First-principles data

crystal, case, theory, remark, result
baddeleyite-type hafnium(IV) oxide, "silicon–vacancy complex (SiHf–VO), charge +2, on the O site with 3 Hf at 2.04 to 2.14 Å and the O site with 4 Hf at 2.14 to 2.25 Å, atom: Hf with 6 O at 2.02 to 2.21 Å, 2.2 Å from the defect", r2SCAN ΔSCF, "such values missed their lab check, which had only other elements; the frozen core may make Hf's shifts 10 to 20% too large", Hf 4f XPS chemical shift relative to the defect-free host 0.73 eV; initial-state term of ΔEB(Hf 4f) (defective minus perfect crystal) 0.71 eV; screening contribution to the Hf 4f binding-energy shift with respect to the pristine crystal 0.02 eV
zircon-type hafnium(IV) silicate, "hydrogen at an interstitial site (H_i), charge +1, atom: Hf with 8 O at 2.04 to 2.29 Å and 1 H at 2.53 Å, 2.5 Å from the defect", PBEsol ΔSCF on r2SCAN geometries, "such values missed their lab check, which had only other elements; the frozen core may make Hf's shifts 10 to 20% too large", Hf 4f XPS chemical shift relative to the defect-free host 0.45 eV